Calculated properties

We ran PBE+D3(BJ) on Sr3Fe2O5I2 [I4/mmm] and found that its DOS within ~0.4 eV of EF is 0.340 states/eV per atom, its degree of spin polarisation around EF is -24.29 % and its highest spin moment of any atom is 3.296 Bohr magnetons.